{"compound": "CaPbNb2O6", "space_group": "P4/mmm, tetragonal", "method": "DFT (PBE)", "remark": "doubtful: it includes the strain energy of another functional's geometry", "energy of formation [eV per atom]": -2.35}
{"compound": "Hg5S4Te", "space_group": "I-4m2", "method": "DFT-LDA", "remark": "doubtful: it includes the strain energy of another functional's geometry", "energy of formation [eV per atom]": -0.19}
{"compound": "MnSnCl6", "space_group": "R3, rhombohedral", "method": "DFT-LDA", "energy of formation [eV per atom]": -1.21}
{"compound": "TaCu", "space_group": "R-3m, rhombohedral", "method": "DFT (PBE)", "energy of formation [eV per atom]": 0.27}
{"compound": "Ta2Nb2CN3", "space_group": "Cm, monoclinic", "method": "DFT (PBEsol)", "remark": "doubtful: it includes the strain energy of another functional's geometry", "energy of formation [eV per atom]": -1.21}
{"compound": "SrPd2As2", "space_group": "I4/mmm, tetragonal", "method": "MS2", "energy of formation [eV per atom]": -0.80}
{"compound": "Ag2PbGeSe4", "space_group": "I-4, tetragonal", "method": "MACE-MPA-0 (machine-learned potential)", "energy of formation [eV per atom]": -0.26}
{"compound": "Zn2AsBr", "space_group": "R3m, rhombohedral", "method": "r2SCAN+D3(BJ)", "remark": "doubtful: it includes the strain energy of another functional's geometry", "energy of formation [eV per atom]": -0.49}
{"compound": "Al3NSb2", "space_group": "P3m1, trigonal", "method": "revPBE", "remark": "doubtful: it includes the strain energy of another functional's geometry", "energy of formation [eV per atom]": 0.04}
{"compound": "TaSbS5", "space_group": "Pm", "method": "AM05", "remark": "doubtful: it includes the strain energy of another functional's geometry", "energy of formation [eV per atom]": -0.32}
{"compound": "MoIr", "space_group": "R-3m", "method": "DFT (PBEsol)", "energy of formation [eV per atom]": -0.13}
{"compound": "AgAuPd2In8", "space_group": "P422, tetragonal", "method": "DFT-LDA", "remark": "doubtful: it includes the strain energy of another functional's geometry", "energy of formation [eV per atom]": -0.28}
{"compound": "TiMo", "space_group": "Pm-3m, cubic", "method": "MS2", "energy of formation [eV per atom]": 0.00}
{"compound": "Mn2Ni4ZnSi", "space_group": "R-3m, rhombohedral", "method": "SevenNet-l3i5 (machine-learned potential)", "energy of formation [eV per atom]": -0.31}
{"compound": "In3AlAs4", "space_group": "Cc, monoclinic", "method": "DFT-LDA", "energy of formation [eV per atom]": -0.26}
{"compound": "GaAlBN3", "space_group": "Amm2, orthorhombic", "method": "r2SCAN+rVV10+SOC", "remark": "doubtful: it includes the strain energy of another functional's geometry", "energy of formation [eV per atom]": -0.69}
{"compound": "Al3As2Sb", "space_group": "P3m1, trigonal", "method": "DFT (PBEsol)", "energy of formation [eV per atom]": -0.32}
{"compound": "InAlPBi", "space_group": "R3m, rhombohedral", "method": "MACE-MPA-0 (machine-learned potential)", "energy of formation [eV per atom]": -0.11}
{"compound": "InAlS3", "space_group": "R-3c, rhombohedral", "method": "DFT-LDA", "energy of formation [eV per atom]": -0.91}
{"compound": "TiMo7", "space_group": "P2/m, monoclinic", "method": "PET-OMAD-S (machine-learned potential)", "energy of formation [eV per atom]": -0.07}
{"compound": "Pb3ZnS4", "space_group": "R-3m", "method": "SCAN", "remark": "doubtful: it includes the strain energy of another functional's geometry", "energy of formation [eV per atom]": -0.57}
{"compound": "W4STe7", "space_group": "P3m1, trigonal", "method": "DFT-LDA", "remark": "doubtful: it includes the strain energy of another functional's geometry", "energy of formation [eV per atom]": -0.18}
{"compound": "MoCrS6", "space_group": "Pm, monoclinic", "method": "PBE+D3(BJ)", "energy of formation [eV per atom]": -0.23}
{"compound": "Zr3NiSi4", "space_group": "Pm", "method": "DFT (PBEsol)", "energy of formation [eV per atom]": -0.73}
{"compound": "ilmenite-type lithium niobate", "method": "DFT-LDA", "energy of formation [eV per atom]": -2.91, "experiment": "LiNbO3 (R3c): formation enthalpy = -1338 kJ/mol"}
{"compound": "InGaNSb", "space_group": "Pmm2", "method": "DFT-LDA", "energy of formation [eV per atom]": -0.02}
{"compound": "NaAg4CrO4", "space_group": "Pmmn", "method": "PBE+U", "energy of formation [eV per atom]": -0.84}
{"compound": "WSeTe", "space_group": "P-6m2, hexagonal", "method": "DFT-LDA", "energy of formation [eV per atom]": -0.32}
{"compound": "HgMgS2", "space_group": "P3m1, trigonal", "method": "SevenNet-l3i5+D3(BJ) (machine-learned potential)", "energy of formation [eV per atom]": -0.83}
{"compound": "Ga4Al3As6P", "space_group": "I-4m2, tetragonal", "method": "MACE-MPA-0 (machine-learned potential)", "energy of formation [eV per atom]": -0.43}
{"compound": "SnZn4S3Se2", "space_group": "R3m, rhombohedral", "method": "DFT (PBEsol)", "energy of formation [eV per atom]": -0.60}
{"compound": "MgSnSeTe", "space_group": "P4/mmm", "method": "vdW-DF-cx", "energy of formation [eV per atom]": -0.71}